Computed values

dissociation of BHI₂⁻ into BI₂ and H⁻ in the gas phase by ωB97M-V//ωB97X-D3(BJ) (remark: not checked against measurements) → 0 K dissociation energy 4.55 eV
reaction Ir(C2H4)2(acac)(g) + 3/2 N2H4(g) → Ir(s) + 2 C2H4(g) + 3 HCN(g) + 2 CO(g) + 5 H2(g), acac: acetylacetonate by ωB97M(2) with measured sublimation enthalpies (remark: the same calculation in ωB97M-V missed its lab check) → reaction enthalpy at 298 K 4.70 eV
a-InGaZnO (In:Ga:Zn = 1:1:2), O atom (neighbours Zn at 1.88 Å (which has 4 O), In at 2.18 Å (6 O), In at 2.18 Å (6 O), In at 2.27 Å (6 O); 2.42 Å from the defect) with the most spin in its sphere at interstitial H (charge 0; as H on metal; nearest metals Zn at 1.7 Å, In at 1.8 Å, Zn at 2.7 Å, Ga at 3.3 Å and In at 3.4 Å) by HSE06 on r²SCAN geometries (remark: a learned potential made the glass; the structure isn't a minimum in HSE06; this form is never the stable one in HSE06) → ¹⁷O Fermi contact term -17.0 MHz, principal value of A(¹⁷O) with the smallest magnitude 31.0 MHz, intermediate-magnitude ¹⁷O A-tensor principal component 32.0 MHz, largest-magnitude principal value of the ¹⁷O hyperfine tensor -116 MHz
the reaction CH2CO* → CH2C* + O* on Ru(10-11) by RPBE//rev-vdW-DF2 → forward barrier Ea,fwd, referenced to the adsorbed reactant 0.85 eV, transition-state level on the energy profile, with the gas-phase reactant as zero -0.65 eV
CoCp2 adsorbed on α-quartz SiO2(0001) with 9.7 geminal silanols per nm², coverage 0.70 per nm², intact by r²SCAN+rVV10 (remark: this method missed its lab check) → adsorption energy (negative if bound) -0.51 eV
bare monoclinic HfO2(-111), ordered monolayer of the carboxylic acid C5H10O2 (R-COOH → RCOO* + H*, R = butyl, H* on a surface anion), 2.29 molecules per nm², 1 per cell by optB88-vdW on rev-vdW-DF2 geometries (remark: this kind of calculation missed its lab check; such changes were mostly too negative) → WF shift vs. uncoated substrate (flat-band vacuum-level step) -1.53 eV
Ir self-diffusion along the coincidence interface of Ir(111) with N-terminated WC-type TaN(0001), 16:13 heterointerface supercell, azimuthal angle 13.9°, misfit strain of 2.7% and 2.7% accommodated in TaN by RPBE (remark: the same calculation in r2SCAN missed its lab check; an idealized interface) → Q ∥ [1̄01] (incl. any defect formation) 2.07 eV, Q ∥ [12̄1] (incl. any defect formation) 2.07 eV, minimum activation energy over directions, referenced to bulk diffusion -2.00 eV
silicon (Si), aluminum–zinc complex (Al(Si)–Zn(Si)), charge 0, spin 1/2, about Cs symmetry, nucleus: Si with 4 Si at 2.35 to 2.36 Å, 2.35 Å from the atom with the most spin, mean of 2 alike by r²SCAN on HSE06 geometries (remark: the cell is far too small for this state; the isotropic part lacks core polarization) → A_iso(²⁹Si) -3.44 MHz, anisotropic HF interaction constant b for ²⁹Si (defined by A∥ = a + 2b) -3.34 MHz
a-Ta₂O₅ (4.7 OH/nm²), reaction O-H* + MoO2Br2 → O-MoOBr2(OH)*, A = 1.27 nm², P = 10 Pa by transition-state theory on ωB97M-V//r²SCAN+rVV10 (remark: r2SCAN+rVV10 missed its lab check on sticking probabilities; a higher saddle may lie on the way; includes a surface proton's move; one patch of a glass that a learned potential made; other bonds change too; the slab has a lower form; with estimated vibrations) → lg(k/s⁻¹) for the reaction starting from the adsorbed state, 250 °C 9.9
O_i defect in amorphous Ga-Zn oxide, cation ratio Ga:Zn = 1:1, at a site where it rests at charge 0 as a peroxide ion, with O bonded to Zn at 1.99 Å, Ga at 2.01 Å, and O bonded to Ga at 1.89 Å by HSE06 (relaxed in HSE06) (remark: a learned potential made the glass; not checked against measurements, and a related check on crystals missed; one site in one model; includes a lasting rearrangement of the glass) → (0/-) acceptor level below the conduction band 1.11 eV, (-/2-) double acceptor level below the conduction band 1.62 eV, (0/2-) transition level above the valence band 1.59 eV, (0/-) acceptor level above the valence band 1.84 eV, (-/2-) double acceptor level above the valence band 1.33 eV
gas-phase reaction GaI3 + H2S → GaI2(SH) + HI by transition-state theory on ωB97M(2)//PBE0-D3(BJ) (remark: not checked against measurements; the barrier from the reactants' complex may be much higher) → log10 of the pseudo-first-order rate constant in s⁻¹ at 100 Pa of co-reactant and 200 °C -2.1, log10 of the pseudo-first-order rate constant in s⁻¹ at 100 Pa of co-reactant and 300 °C -1.2, log10 of the pseudo-first-order rate constant in s⁻¹ at 100 Pa of co-reactant and 400 °C -0.6
P-doped amorphous SiO2 (PSG) with eight Si atoms for every P atom (simulation cell Si₃₂P₄O₇₄), one NH3 molecule, at the saddle point of the hop through one cell's limiting aperture, a ring window of 7 Si and 7 O atoms, centered 2.44 Å from the closest atom of the undeformed glass, nearest contact H–O 2.03 Å by r²SCAN+rVV10 (remark: the glass is a bond-switching model) → rigid-host harmonic frequency ω of guest mode 7 (in descending order of frequency) 440 1/cm, rigid-host harmonic frequency ω of guest mode 8 (in descending order of frequency) 350 1/cm, rigid-host harmonic frequency ω of guest mode 9 (in descending order of frequency) 310 1/cm, rigid-host harmonic frequency ω of guest mode 10 (in descending order of frequency) 270 1/cm, rigid-host harmonic frequency ω of guest mode 11 (in descending order of frequency) 250 1/cm
RhCl(PF₃)* dissociation into RhCl* and PF₃* on N-precovered Rh(111) (6.0 N/nm²), periodic surface cell of 1.01 square nanometres by harmonic transition-state theory on optB88-vdW//rev-vdW-DF2 (remark: the same calculation in rev-vdW-DF2 missed its lab check on clean surfaces' barriers; the layer has a lower arrangement that the search missed) → decadic logarithm of the forward rate coefficient in s⁻¹ at 200 °C 0.1, decadic logarithm of the forward rate coefficient in s⁻¹ at 300 °C 2.3, decadic logarithm of the forward rate coefficient in s⁻¹ at 400 °C 3.8
single gas-phase pair of neutral Al and Mo atoms, b = 0 trajectory on the lowest electronic state found, as a function of relative translational energy by scalar-relativistic PBE0 (remark: not checked against measurements) → distance of closest approach at 1 eV 1.946 Å, distance of closest approach at 3 eV 1.780 Å, distance of closest approach at 10 eV 1.532 Å, distance of closest approach at 30 eV 1.283 Å, distance of closest approach at 100 eV 1.006 Å, distance of closest approach at 300 eV 0.744 Å
gaseous RuO2H⁺, triplet, rearranged, cation of: hydridodioxoruthenium by ωB97X-D3(BJ) → ZPE correction 0.433 eV
180° polarization domain wall on the (110) plane of orthorhombic Zr₀.₇₅Hf₀.₂₅O₂ (space group No. 29, Pca2_1), a twin that exchanges a and b, by the operation (b,-a,-c), cations ordered with one Hf in each 12-atom cell by DFT (PBEsol) (remark: not checked against measurements) → ΔP across the wall (O staying in its cation tetrahedron) 108.9 μC/cm2